Computed values

* low-density non-crystalline InGaZnO4 (mass density 5.53 g/cm³), In atom (bonded to 5 O at 2.10 to 2.17 Å), defect-free, melt-quenched sample 2: LAK on r2SCAN geometries (remark: such values missed their lab check, which had only other elements; a learned potential made the glass; the sign means little, as η is near 1) C_Q(¹¹⁵In) 216 MHz